DFT results

r²SCAN predicts that Ga at the Σ5 (310)/[001] symmetric tilt GB in body-centred cubic Mo (one solute atom per 0.78 nm²) (remark: this method missed its lab check) has an E_seg,min (from a bulk Mo substitutional site, negative if bound) of -0.38 eV.